{"formula": "cubic nickel oxide", "case": "temperature: 300, mass of: O, mass: 4.0", "xc": "Boltzmann equation in r2SCAN+U, with O's mass set to 4", "mean width of the phonons, as a share of their frequency, at 300 K by the Boltzmann equation in r2SCAN+U, with one element's mass changed [%]": 1.20, "share of the lattice thermal conductivity that is tunnelling between modes at 300 K by the Boltzmann equation in r2SCAN+U, with one element's mass changed [%]": 0.17, "share of the heat-carrying phonons' scattering that is by four-phonon collisions at 300 K by the Boltzmann equation in r2SCAN+U, with one element's mass changed [%]": 8.9, "free path beyond which half of the heat is carried at 300 K by the Boltzmann equation in r2SCAN+U, with one element's mass changed [nm]": 173.2}